Simulation summary

compound & space group & system & method & remark & result \\
\hline
TaWAu$_{8}$ & Cmmm & - & HSE06 & - & volume 17.2 Å³ per atom \\
TaZr2TiN4 & Pmm2 & - & r2SCAN & - & density 8.770 g/cm³; mean distance to the nearest neighbour 2.189 Å; lattice constant a 3.145 Å; lattice constant b 4.468 Å; lattice constant c 6.297 Å; mean distance from the Ta site to its 6 nearest neighbours 2.205 Å \\
MgTiPtCu & F$\bar{4}$3m & - & PBEsol & without LO-TO splitting & highest zone-center phonon frequency 309 cm⁻¹ \\
Sn$_{7}$Se$_{5}$Te$_{2}$ & R$\bar{3}$m & [11$\bar{2}$0]–[0001] shear strain: +6.75% & SevenNet-0 (machine-learned potential) & - & lowest optical phonon at the zone centre (negative if imaginary) -41.56 cm⁻¹ \\